DFT results

Calculations on tetragonal Zn3MgO4 (I4/mmm) with mBEEF (remark: doubtful: it includes the strain energy of another functional's geometry) yield an energy of formation of -1.84 eV/atom.
Calculations on a neutral vacancy on the In sublattice (next to 3 As and 1 P) in rhombohedral Ga4In3P4As3 (R3m) (42-atom cell, chemical potentials of the pure elements) with GAM (remark: doubtful: it includes the strain energy of another functional's geometry) yield a defect formation energy of 1.78 eV.
With r²SCAN, we obtain for a neutral Hf vacancy (site 1 of 2) in BaHf4S8 (R-3m) (26-atom cell) (remark: doubtful) a density of states within about 0.4 eV of the Fermi level of 0.364 states/eV per atom.
Calculations on a (100)-oriented surface of monoclinic Ni3PtCr (C2/m) (film thickness 6.3 Å) with r2SCAN+rVV10 (remark: doubtful) yield a density of states within about 0.2 eV of the Fermi level of 1.325 states/eV per atom.
With r²SCAN, we obtain for Bi substituting for Ca in CaYCuSTe2 (Cmcm) (1 in 6) a substitution energy of 4.90 eV.
Calculations on the (010) surface of Pd3Au4Cu (C2/m) (8.0 Å film) with HSE06 yield a theoretical band gap of 0.00 eV.
Calculations on W at the Mg position in anti-bixbyite trimagnesium dinitride (substitution level 1/24) with r²SCAN yield a net spin moment of the cell of 2 μB and a largest spin moment on one atom of 0.821 μB.
With r2SCAN+SOC, we obtain for Zr at the W position in hexagonal W2VCN2 (P-6m2) (substitution level 1/8) a density of states within about 0.4 eV of the Fermi level of 0.216 states/eV per atom.
With TASK, we obtain for the (10-10) surface of LuIrAl (P-62m) (12.0 Å film) a work function of 2.69 eV.
With r2SCAN+SOC, we obtain for Ti at the Al position in hexagonal aluminium diboride (P6/mmm) (substitution level 1/24) a density of states within about 0.4 eV of the Fermi level of 0.114 states/eV per atom.
With MACE-MPA-0 (machine-learned potential), we obtain for a neutral vacancy on the Al sublattice (site 2 of 2) in monoclinic Al2B4N5As (Cm) (24-atom cell, chemical potentials of the pure elements) a defect formation energy of 2.43 eV.
With r²SCAN, we obtain for a (11-20)-oriented surface of rhombohedral AuLiH2 (R-3m) (film thickness 11.0 Å) an ionization energy of 4.90 eV.